First-principles data

Within RPBE at r2SCAN's lattice, an Al dopant on a Ga site next to an O-site vacancy in InGaZnO$_{4}$ (P2/m) (Ga and Zn arranged in rows, defect of C1 symmetry in the +2 charge state) (remark: the structure may be metastable in r2SCAN) is found to have a mean distance from Al to 3 O neighbours (for the defect's Al) of 1.759 Å.